DFT results

At the LDA level, Ba2PCl in R-3m (+1.5% uniaxial strain along [1-100]) shows a calculated minimum direct energy gap of 0.817 eV.